Computed values

crystal, space group, method, remark, result
BeCdGe2P4, I-4, HSE06, -, K_0 83 GPa
Sn4Te4SeS, P2/m, rVV10, without LO-TO splitting, highest optical phonon frequency at Γ 156 1/cm
In6AsP2Sb3, C2/m, HSE06, -, computed bandgap energy 0.00 eV
ScGaAl2N4, P2/m, TM, -, V/N 9.4 Å^3/atom